Simulation summary

When KNd2CuS4 (Cmcm) is calculated with r2SCAN meta-GGA, the K 3p PDOS per atom integrated over occupied states is 6.0, the occupied K 3p band centre relative to the VBM is -13.57 eV, the Nd 5d PDOS per atom integrated over occupied states is 1.9, the Cu 3d PDOS per atom integrated over occupied states is 9.7, the occupied Cu 3d band centre relative to the VBM is -1.65 eV and the S 3p PDOS per atom integrated over occupied states is 4.9.
We ran r2SCAN meta-GGA on LaMgB5O10 (P2_1/c) and found that its C11 is 229 GPa, its C12 is 102 GPa, its C13 is 130 GPa, its C22 is 272 GPa, its C23 is 102 GPa and its C33 is 243 GPa.
We ran r2SCAN meta-GGA on Hf2TaGe6 (C222) and found that its size of the Ta NMR quadrupolar coupling C_Q is 569 MHz and its highest Ta NQR frequency is 122 MHz.
When YScCS (P6_3mc) is calculated with r2SCAN meta-GGA, the formation energy relative to the convex hull is 52 meV per atom, the E_coh per atom is 6.17 eV per atom and the ρ_calc is 4.28 g/cm3.
When Cd4SiS6 (Cc) is calculated with r2SCAN meta-GGA, the Cd 4d PDOS per atom integrated over occupied states is 10, the occupied Cd 4d band centre relative to the VBM is -7.53 eV, the Si 3p PDOS per atom integrated over occupied states is 2.2, the S 3p PDOS per atom integrated over occupied states is 5.0 and the occupied S 3p band centre relative to the VBM is -2.01 eV.
We ran r²SCAN+rVV10 on InMo3Te3 (P6_3/m) and found that its EFG asymmetry parameter η at the Te site is 0.98.
We ran r2SCAN meta-GGA on Cs3Pr(PO4)2 (P-3m1) and found that its splitting of the top two valence bands is 0.00 eV.
We ran r2SCAN meta-GGA on CaGeN2 (Pna2_1) and found that its shear modulus μ is 54.0 GPa, its E is 139 GPa, its Poisson's ratio (μ) is 0.28, its ρ_calc is 4.31 g/cm3, its modulus of hydrostatic compression is 78.7 GPa and its universal elastic anisotropy index is 3.9.
When Cs2U2W2O13 (P-1) is calculated with r2SCAN meta-GGA, the C45 is -10.0 GPa, the C46 is -1.8 GPa and the C56 is 0.4 GPa.
When Cu2ZnSiSe2S2 (Fmm2) is calculated with r2SCAN meta-GGA, the size of the Zn NMR quadrupolar coupling C_Q is 8.64 MHz, the highest Zn NQR frequency is 2.59 MHz, the electric field gradient V_zz at Si is -0.20 ×10²¹ V/m², the EFG asymmetry parameter η at the Si site is 0.38, the electric field gradient V_zz at Se is 24.0 ×10²¹ V/m² and the EFG asymmetry parameter η at the Se site is 0.69.
We ran r2SCAN meta-GGA on Ba3PaRu2O9 (P-3m1) and found that its minimum Ru–O interatomic distance is 2.03 Å, its minimum Pa–O interatomic distance is 2.16 Å and its minimum Ba–O interatomic distance is 2.79 Å.
We ran r2SCAN meta-GGA on Ca3LaIr2 (C2/m) and found that its incompressibility is 49 GPa.
When YZnAsO (P4/nmm) is calculated with r2SCAN meta-GGA, the splitting of the top two valence bands is 0.00 eV.
When La3GaSi2 (Pnma) is calculated with r2SCAN meta-GGA, the minimum Ga–Si interatomic distance is 2.53 Å, the minimum La–Ga interatomic distance is 3.08 Å and the minimum La–Si interatomic distance is 3.13 Å.
When RbVP2S7 (C2) is calculated with r²SCAN+rVV10, the K/μ is 1.70, the longitudinal wave velocity is 3.97 km s⁻¹, the shear-wave speed c_s is 2.28 km s⁻¹, the average sound velocity is 2.53 km s⁻¹, the θ_D is 262 K and the κ_L,min is 0.57 W/mK.
When Cs3Np3ZrSe8 (R-3m) is calculated with r²SCAN+rVV10, the electron DOS effective mass is 0.31 m0, the N_c at 300 K is 4.2e+18 cm⁻³, the energy separation to the next conduction band of the same spin is 0.23 eV, the energy distance to the bottom of the conduction band of opposite spin is 0.30 eV, the hole effective mass m_h* is 1.1 m0 and the effective hole mass for density of states calculations is 1.7 m0.
When Sc6Ni5Ge (Immm) is calculated with r2SCAN meta-GGA, the atomic volume is 16.1 Å^3/atom.
We ran r²SCAN shifted to the HSE06 gap on Dy3BiO7 (Cmcm) and found that its RI at 589 nm (along a) is 2.17, its n_b(589 nm) is 2.13 and its RI at 589 nm (along c) is 2.09.
We ran r²SCAN+rVV10 on C2H4NaO6P (P2/c) and found that its electric field gradient V_zz at P is 4.58 ×10²¹ V/m² and its EFG asymmetry parameter η at the P site is 0.99.
We ran r²SCAN+rVV10 on AuSbTe (P2_1/c) and found that its minimum Au–Sb interatomic distance is 2.68 Å and its minimum Au–Te interatomic distance is 2.74 Å.
We ran r²SCAN+rVV10 shifted to the HSE06 gap on Ba2Sb4SiS10 (P4_2/mbc) and found that its theoretical absorption edge offset above E_g is 0.52 eV, its absorption threshold for vertical transitions at α = 10 μm⁻¹ is 3.02 eV, its coefficient of direct absorption for 589 nm light is 0.00 per μm and its ideal solar cell efficiency for a 0.5 μm thick absorber with direct absorption only is 8.8 %.
When Ca2In2S5 (P-3m1) is calculated with r²SCAN+rVV10 shifted to the HSE06 gap, the theoretical absorption edge offset above E_g is 0.58 eV, the absorption threshold for vertical transitions at α = 10 μm⁻¹ is 3.77 eV, the coefficient of direct absorption for 589 nm light is 0.41 per μm and the ideal solar cell efficiency for a 0.5 μm thick absorber with direct absorption only is 16.4 %.
We ran r²SCAN+rVV10 on CaLa4As5 (Immm) and found that its density of electronic states at ε_F is 0.60 per eV per atom.
When Y3Cu2Ga7 (R-3m) is calculated with r2SCAN meta-GGA, the ρλ product along the least favorable axis is 23.1 ×10⁻¹⁶ Ω m².